Calculated properties

Mn on Ga's site next to interstitial H in wurtzite GaN (space group P63mc) (charge +1, spin 2, about Cs symmetry, nucleus: Ga with 4 N at 1.91 to 1.99 Å and 1 Mn at 2.72 Å, 2.72 Å from the atom with the most spin, mean of 2 alike) was studied in PBEsol on HSE06 geometries (remark: the isotropic part lacks core polarization), where its isotropic ⁶⁹Ga hyperfine coupling a equals 12.5 MHz and its axial ⁶⁹Ga hyperfine coupling b (A∥ = a + 2b) equals 1.24 MHz.

a shorted capacitor of polar (Pca21) Hf0.5Zr0.5O2 (001) between W(110) electrodes (8 cation planes thick, ordered alloy, bcc W strained to fit the film, abrupt single-domain model, polarization counted from cubic fluorite, with Nb in place of the metal of the electrode's first plane at its top interface, at the bottom electrode) was studied in RPBE on r²SCAN+rVV10 geometries (remark: the same calculation in r2SCAN+rVV10 missed its lab check; includes any change in the interface's bonding), where its change in the electron barrier on polarization switching (pointing away from the electrode minus toward it) equals -0.54 eV.

A Zn-for-Al substitution adjacent to a Zr-for-Al substitution in α-alumina (charge -1, spin 1/2, about C1 symmetry, nucleus: O with 2 Al at 1.78 to 1.88 Å, 1 Zn at 1.95 Å and 1 Zr at 2.14 Å, 2.14 Å from the atom with the most spin) was studied in DD-PBE0 on HSE06 geometries, where its isotropic ¹⁷O hyperfine coupling a equals -7.17 MHz, its axial ¹⁷O hyperfine coupling b (A∥ = a + 2b) equals -3.53 MHz, its quadrupole coupling eQVzz/h of ¹⁷O equals 2.51 MHz and its net spin on the atom (in its Voronoi cell) equals 0.039 electrons.

near-surface N diffusion into the Si-terminated ZrSi$_{2}$(021) slab (axes c < a < b, the most weakly bound atom of an adsorbed layer of 4.9 N atoms/nm² (3 per cell), with the others left on the surface, from its most stable site up to 2.58 Å deep to that 2.58 to 5.16 Å deep) was studied in RPBE + harmonic transition-state theory on rescaled rev-vdW-DF2 geometries and vibrations (remark: not checked against measurements; a lower route may have been missed), where its log10 of the rate constant in s⁻¹ (200 °C) equals -11.7, its log10 of the rate constant in s⁻¹ (300 °C) equals -7.4 and its log10 of the rate constant in s⁻¹ (400 °C) equals -4.3.

Si on N's site in Al7BN8 (space group Cm) (an ordered alloy, on the 2a site with 1 B + 3 Al neighbours at a mean 1.83 Å) was studied in r2SCAN, where its unpaired electrons (charge +5) equals 0.0, its unpaired electrons (charge +4) equals 1, its unpaired electrons (charge +3) equals 0.0, its unpaired electrons (charge 0) equals 1, its unpaired electrons (charge -1) equals 0.0 and its local moment on the Si atom (charge +4, in its PAW sphere) equals 0.16 μB.

Within optB88-vdW on rev-vdW-DF2 geometries, an ordered monolayer of the amine C8H19N (R-NH2 → RNH2*, R = octyl) on clean Ni(111) (Γ = 4.81 molecules nm⁻², 1/cell) (remark: this kind of calculation missed its lab check; such changes were mostly too negative; noisy by about 0.05 eV) is found to have a change in work function on coating of -3.10 eV.

Within HSE06, Cr in an interstitial position in 4H-silicon carbide (at the energy minimum of the migration path) (remark: not checked against measurements) is found to have a relaxation volume (charge +1, Fermi level at the valence band top) of 7.8 Å³ and a relaxation volume (charge +1, Fermi level at the conduction band bottom) of 8.1 Å³.

Within optB88-vdW//rev-vdW-DF2, ring opening of adsorbed cyclo[C(CC)CCCHCH] to adsorbed CHCHC(CC)CC on the mixed Al/Ru-terminated RuAl(110) surface (remark: not checked against measurements) is found to have a reaction energy (each species adsorbed separately) of 0.76 eV.

an O vacancy near the interface of orthorhombic Hf0.5Zr0.5O2(100) on amorphous Al2O3 (0.8 Å into the orthorhombic Hf0.5Zr0.5O2 from interface 1, total charge 0, reaction: the O vacancy + H2 → 2 H on its cations) was studied in HSE06 (remark: one path at one site in one model; the bonds that change differ from those named; the start was held apart, and is no minimum; a carrier stays in the bands, so the reacting atoms have another charge; not checked against measurements), where its forward barrier equals 0.44 eV and its reaction energy (final less initial state) equals -0.22 eV.

Within rev-vdW-DF2, silicon atom replacing molybdenum next to a missing sulfur atom in a free-standing 2H-MoS$_{2}$ monolayer (remark: such values missed their lab check) is found to have a transition level above valence band (-1/-2) of 2.20 eV, a transition level below conduction band (-1/-2) of -0.47 eV and a transition level relative to the vacuum level (-1/-2) of -3.96 eV.

Within HSE06, a substitutional As at a Si dangling-bond site with two C and one N back bonds near the nitrided SiO$_{2}$/4H-SiC(11-20) interface (0.7 Å from interface 2, 4H-SiC side) (remark: one site in one model; shallow levels aren't counted) is found to have a stable charge across the gap of 4H-SiC of 0.00 e.

Within optB88-vdW//rev-vdW-DF2, SiH2I adsorbed on Ni-terminated δ-Ni2Si(100) (axes b < a < c) precovered with 5.7 Cl per nm² (1.05 nm² cell) (remark: the same calculation in rev-vdW-DF2 missed its lab check on clean surfaces) is found to have a formation energy (against SiH4(g), HI(g) and H2(g)) of -2.43 eV.

An Al-for-Si substitution adjacent to a B-for-Si substitution in zircon-type hafnium silicate (charge -1, spin 1/2, about Cs symmetry, nucleus: O with 1 B at 1.45 Å and 2 Hf at 2.13 to 2.25 Å, 2.5 Å from the atom with the most spin, mean of 2 alike) was studied in HSE06, where its principal ¹⁷O hyperfine value (smallest in size) equals 3.96 MHz, its principal ¹⁷O hyperfine value (middle in size) equals 4.20 MHz, its principal ¹⁷O hyperfine value (largest in size) equals -19.5 MHz and its core-polarization part of the isotropic ¹⁷O hyperfine coupling equals 6.39 MHz.

Within r2SCAN, an In atom (bonded to 6 O; 3.91 Å from the defect) at an O vacancy holding one H (charge +1; as H on metal; the missing O was bonded to 1 In, 1 Ga and 1 Zn; nearest metals Zn at 1.8 Å, In at 2.0 Å, Ga at 2.5 Å, Ga at 3.3 Å and In at 3.7 Å) in amorphous InGaZnO4 (cooled at 3 K/ps) (remark: such values missed their lab check, which had only other elements; a learned potential made the glass; the sign means little, as η is near 1) is found to have a quadrupole coupling C_Q of ¹¹⁵In of 81 MHz and a field-gradient asymmetry η of 0.93.

the gas-phase protolysis Zr(OH)F3 + H2O → Zr(OH)2F2 + HF was studied in ωB97X-D3(BJ), where its reaction entropy at 298 K and 1 bar equals 3.0 J/(mol K) and its zero-point contribution to the reaction enthalpy equals -4.4 kJ/mol.

Within harmonic transition-state theory on optB88-vdW//rev-vdW-DF2, the elementary step SiH$_{2}$I$_{2}$* → SiH$_{2}$I* + I* over Ni/Si-terminated NiSi(111) with 7.8 Ni adatoms per nm² (cell cross-section 1.16 nm^2) (remark: the same calculation in rev-vdW-DF2 missed its lab check on clean surfaces' barriers; the path may rise further; only an estimate, as no saddle converged; further bonds break past the saddle) is found to have a log10 of the reaction probability per collision from the gas (300 °C) of 0.0.

a Pt adatom on Mo(100) was studied in RPBE (remark: the same calculation in r2SCAN+rVV10 missed its lab check on metal adatoms), where its adsorption energy from the free atom (negative if bound) equals -5.917 eV.

The reaction Sn-O + NH3 → Sn-NH2 + H-O of one molecule with one Sn-O bond in SnO$_{2}$ in the amorphous state (transition state for attack at the Sn of one SnO5 unit, on a typical 2.07 Å bond whose leaving O is shared by 3 Sn at 113° and 128° to it) was studied in r²SCAN+rVV10 (remark: a learned potential made the glass; other bonds change too; the attacked bond doesn't fully break), where its imaginary wavenumber with the rest of the glass held still equals 259 cm-1, its distance from the attacked Sn to the leaving O equals 2.03 Å, its distance from the attacked Sn to the molecule's N equals 2.77 Å, its distance from the molecule's N to the transferred H equals 1.56 Å and its distance from the leaving O to the transferred H equals 1.04 Å.

a single W adatom on the Al(111) surface alloy with 25 at.% Ti in the outermost layer was studied in r²SCAN+rVV10 (remark: not checked against measurements; the added element's arrangement is assumed), where its hopping diffusion barrier in the easiest direction equals 0.851 eV and its barrier for exchange with a surface atom equals 1.134 eV.

Within PBEsol ΔSCF on r²SCAN+rVV10 geometries, a C atom (in C8H24N4Ta; bonded to 3 H and N; C-N 1.48 Å; one of 6 alike) of reacted Ta(NMe2)5 (split into C8H24N4Ta (on Al and N) and C2H6N (on Al)) on clean AlN(10-10) (coverage = 0.59/nm2) (remark: its lab check passed, but had no case like this; other products may be lower) is found to have a core-level C 1s binding energy (from the vacuum level of the adsorbate-free surface, calibrated to one measured line) of 291.12 eV.

Al on Hf's site near the interface of amorphous HfO2 on amorphous Al2O3 (1.6 Å into the amorphous HfO2 from interface 2, at a site bonded to 7 O, Fermi level at the VBM of amorphous HfO2, against fcc Al and hcp Hf) was studied in r2SCAN (remark: one site in one model; includes a wider rearrangement of the stack; not converged with the cell's size; not checked against measurements), where its formation energy (charge -1) equals 3.67 eV.

An O atom (neighbours Ga at 1.81 Å (which has 4 O), Ga at 1.88 Å (5 O), In at 2.10 Å (6 O); 3.45 Å from the defect) at an O vacancy holding one H (charge +1; as H on metal; the missing O was bonded to 3 In and 1 Ga; nearest metals In at 2.1 Å, In at 2.3 Å, In at 2.3 Å, Ga at 2.4 Å and Ga at 3.7 Å) in amorphous mixed oxide of indium, gallium and zinc in the atomic proportions 3:2:1 was studied in r²SCAN ΔSCF (remark: not checked against measurements; a learned potential made the glass; without the cell's charged background, about 0.2 eV higher per unit of positive charge), where its core-level O 1s binding-energy shift (relative to its element's mean in the defect-free film) equals -0.79 eV.

An As substitutional adjacent to a Se substitutional in diamond cubic silicon (charge 0, spin 1/2, about C3v symmetry, nucleus: Si with 4 Si at 2.36 Å, 5.81 Å from the atom with the most spin, mean of 6 alike) was studied in DD-PBE0 on HSE06 geometries (remark: probably depends on the cell's size; the isotropic part lacks core polarization), where its isotropic ²⁹Si hyperfine coupling a equals -19.7 MHz and its axial ²⁹Si hyperfine coupling b (A∥ = a + 2b) equals -0.46 MHz.

A surface O atom (bonded to H and 2 Zr; donating an H bond to O; 0.2 Å below the adsorbate-free surface's top heavy atom) beside the adsorbed product of the step O-HfCl3* + H2O → O-HfCl2(OH)* + HCl (earlier: HfCl4 binds at O-H and loses Cl as HCl) on OH-terminated m-ZrO$_{2}$(001) (7.5 bridging OH nm⁻²) (coverage = 0.93/nm2) was studied in r²SCAN+rVV10 (remark: the product may have lower forms), where its bond length O-H equals 0.99 Å, its shortest bond length O-Zr equals 2.13 Å, its longest bond length O-Zr equals 2.19 Å and its hydrogen-bond length from H to its acceptor (donated to O) equals 1.78 Å.

interstitial O near the interface of amorphous SiO2 on amorphous InGaZnO4 (1.2 Å into the amorphous InGaZnO4 from interface 1, bonded to 1 In + 1 O at charge +2, bonded to 2 Ga + 1 In at charge -2) was studied in HSE06 (remark: one site in one model), where its net spin moment (charge state -2) equals 0.00 μB, its length of the O atom's shortest bond, to Ga (charge state -2) equals 1.781 Å and its intrinsic atomic orbital (IAO) charge of the O atom (charge state -2) equals -0.80 e.

Within r2SCAN, an extra Cl atom in amorphous Ti35Al15N50 (in one cell, at the most stable site, with nearby atoms Al 2.47, Ti 2.47, Ti 2.57, Al 2.74, N 2.79, N 2.83 Å away, without zero-point energy) (remark: not checked against measurements; the glass itself settled at a site, which makes this unsure; a cell of the glass isn't fully settled; a most stable site has a host atom moved to another place, and a lower one may have been missed; a learned potential made the glass) is found to have a solution energy at the most stable site (per atom, from Cl2 gas) of -2.25 eV.

The C-F pair (interstitial C and F off-centre on a vacant Ru site) in hexagonal Ru (ruthenium) (space group P6$_{3}$/mmc) (supercell of 96 sites, d(C–F) = 2.36 Å, no host neighbors in common, CN(C–Ru) = 5, CN(F–Ru) = 3) was studied in r2SCAN (remark: not checked against measurements; may include binding to the vacancy beside F; the interaction reaches far, so further shells and periodic images may matter), where its binding energy (positive if they attract) equals 0.877 eV.

the elementary step Si$_{2}$H$_{6}$(ads) + F(ads) → SiH$_{3}$SiH$_{2}$(ads) + HF(ads) on tetragonal WSi$_{2}$(112) (Si termination) precovered with 14.5 F nm⁻² (cell cross-section 1.24 nm^2) was studied in harmonic transition-state theory on optB88-vdW//rev-vdW-DF2 (remark: the same calculation in rev-vdW-DF2 missed its lab check on clean surfaces' barriers; the surface itself rearranges; the layer rearranges into a lower form than its reference; the layer has a lower arrangement that the search missed; the layer rearranges into a higher form than its reference, and a lower one may exist; may include a further rebuilding of the surface), where its log10 of the forward rate constant in s⁻¹ (200 °C, per site at unit coverages) equals -14.2, its log10 of the forward rate constant in s⁻¹ (300 °C, per site at unit coverages) equals -9.7 and its log10 of the forward rate constant in s⁻¹ (400 °C, per site at unit coverages) equals -6.5.

Within binary-encounter-Bethe (BEB) theory on G0W0 levels//ωB97X-D3(BJ), gaseous CClBr2I (name: dibromochloroiodomethane) (remark: not checked against measurements) is found to have a total electron-impact ionization cross section at 10 eV of 0.0139 Å², a total electron-impact ionization cross section at 12 eV of 1.24 Å², a total electron-impact ionization cross section at 15 eV of 4.32 Å², a total electron-impact ionization cross section at 20 eV of 9.08 Å², a total electron-impact ionization cross section at 30 eV of 14.9 Å² and a total electron-impact ionization cross section at 50 eV of 18.8 Å².

Within rev-vdW-DF2 on r²SCAN+rVV10 geometries, In on free-standing pristine 1L h-BN under +2% biaxial strain (tensile) (remark: the same calculation in r2SCAN+rVV10 missed its lab check) is found to have a binding energy (at its deepest site, against the free atom, positive if bound) of 0.30 eV and an energy relative to the free atom (at the transition state for passing through) of 8.59 eV.

the complexation of [Cd(H$_{2}$O)$_{7}$]²⁺ by C$_{10}$H$_{12}$N$_{2}$O$_{8}$⁴⁻ in aqueous solution, forming [Cd(C$_{10}$H$_{12}$N$_{2}$O$_{8}$)(H$_{2}$O)]²⁻ and releasing 6 H$_{2}$O (ligand, in any protonation state: ethylenediaminetetraacetate) was studied in ωB97M-V/C-PCM//B3LYP-D4 with no outer waters (remark: the same calculation in ωB97M-V/SMD missed its lab check), where its log10 of the binding constant at 25 °C equals 53.8.

the aqueous-phase Si–O bond-breaking reaction between H$_{3}$PO$_{4}$ and Si(OH)$_{3}$-OH (1 extra explicit H2O, 1 M etchant, associative mechanism) was studied in ωB97M-V/SMD//B3LYP-D4 (remark: this method missed its lab check), where its gas-phase electronic part of the Gibbs energy barrier at 25 °C equals -55.8 kJ/mol, its continuum solvation part of the Gibbs energy barrier at 25 °C equals 48.1 kJ/mol, its zero-point part of the Gibbs energy barrier at 25 °C equals 7.7 kJ/mol, its thermal enthalpy part of the Gibbs energy barrier at 25 °C equals -5.2 kJ/mol and its entropic (-TΔS) part of the Gibbs energy barrier at 25 °C equals 61.6 kJ/mol.